tetragonal MoSi2 (001)/tetragonal Cu2CdSiTe4 (001) interface
functional: r2SCAN+rVV10
remark: this method failed a lab check: work of separation
interface separation energy: 1.24 J/m2